DFT results

PET-OMat-S (machine-learned potential) run on rhombohedral titanium niobium nitride Ti4NbN5 (space group R-3m, #166) finished: elastic constant C44 = 170.9 GPa
DFT-PBE run on trigonal mercury manganese sulfide HgMnS2 (space group P3m1, #156) (remark: not the ground state) finished: elastic constant C44 = 13.12 GPa, largest spin moment on one atom = 4.310 μB
SevenNet-0 (machine-learned potential) run on tetragonal lanthanum yttrium aluminum oxide LaYAl2O6 (space group P4/mmm, #123) finished: elastic constant C44 = 112.8 GPa, Poisson's ratio (Hill average) = 0.265, longitudinal speed of sound in a polycrystal = 7.579 km/s, transverse speed of sound in a polycrystal = 4.289 km/s, elastic Debye temperature = 644.8 K
PET-OMat-S (machine-learned potential) run on trigonal ordered Ba0.5Sr0.5Si2 (space group P-3m1, #164) finished: elastic constant C44 = 48.59 GPa